Calculated properties

## Si(110), with one H on each top Si atom, Cl atom (in Cl2HMoO2; bonded to Mo; one of 2 alike) of reacted MoO2Cl2 (turned into Cl2HMoO2 (with H from the slab, on Si)), coverage 0.80 per nm²
r²SCAN ΔSCF on r²SCAN+rVV10 geometries results
remark: its lab check passed, but had no case like this; other products may be lower; less sure, as electrons probably drifted into a level that the hole pulls down; a charge-transfer final state, so the main line may lie higher
Cl 2p3/2 XPS peak position on a binding-energy scale zeroed at the adsorbate-free surface's vacuum level and calibrated with one measured line: 203.22 eV